Simulation summary

## Rh<sub>4</sub>CoY<sub>5</sub> in P4/mmm
r²SCAN results
Y 4d projected DOS at the Fermi level (states/eV per Y atom): 0.30
Co 3d projected DOS at the Fermi level (states/eV per Co atom): 0.17
Rh 4d projected DOS at the Fermi level (states/eV per Rh atom): 0.30

## TiHfN<sub>2</sub> in R-3m
r²SCAN results
Hf 5d projected DOS at the Fermi level (states/eV per Hf atom): 0.31
Ti 3d projected DOS at the Fermi level (states/eV per Ti atom): 1.00
N 2p projected DOS at the Fermi level (states/eV per N atom): 0.10

## Pd<sub>6</sub>CrSb in P4/mmm
r²SCAN results
Cr 3d projected DOS at the Fermi level (states/eV per Cr atom): 1.44
Pd 4d projected DOS at the Fermi level (states/eV per Pd atom): 0.51
Sb 5s projected DOS at the Fermi level (states/eV per Sb atom): 0.061
Sb 5p projected DOS at the Fermi level (states/eV per Sb atom): 0.37

## PaHSeI in R3m
r2SCAN+rVV10 results
Pa 6d projected DOS at the Fermi level (states/eV per Pa atom): 0.096
Pa 5f projected DOS at the Fermi level (states/eV per Pa atom): 1.67
H 1s projected DOS at the Fermi level (states/eV per H atom): 0.00
Se 4p projected DOS at the Fermi level (states/eV per Se atom): 0.048
I 5p projected DOS at the Fermi level (states/eV per I atom): 0.028